r2SCAN run on ErRh3Si2 (P6/mmm) finished: Drude plasma energy ħΩ_p = 4.98 eV, square root of the mean-square Fermi velocity = 7.87 ×10⁵ m/s, λ × ρ0 = 17.0 ×10⁻¹⁶ Ω m², plasma frequency along the direction where it is lowest = 2.82 eV, ωp,max = 7.64 eV, product of bulk resistivity and mean free path (ρ0λ) along the optimal axis = 7.95 ×10⁻¹⁶ Ω m²